Calculated properties

compound; symmetry; system; method; result; observed
trigonal MoS₂Se₂W; P3m1; -3% biaxial strain in the (0001) plane; r²SCAN+D3(BJ); average volume per atom 18.2 Å³/atom; -
orthorhombic Nb₂O₅; Pmmn; -; HSE06@PBE; calculated electronic band gap 4.39 eV; Nb2O5 (phase not stated): band gap 3.4 eV (n-type)
α-quartz GeO₂; P3₁21; -; PBEsol; calculated electronic band gap 3.38 eV; band gap 6.6 eV (hexagonal, quartz type)
monoclinic CdFe₄O₇; C2/c; -; r²SCAN; calculated E_CBM − E_VBM over the mesh k-points only (may exceed the true Eg, taken as 0 if below 0.1 eV) 2.05 eV; -